Calculated properties

Na$_6$MgO$_4$ [#186] by HSE06 => calculated energy band gap 3.8 eV
LuTa$_3$O$_9$ [#11], Mg at an interstitial site (Mg$_\text{i}$) by r2SCAN, against HSE06's band edges => deepest defect transition level, from the nearer of the VBM and CBM 0.27 eV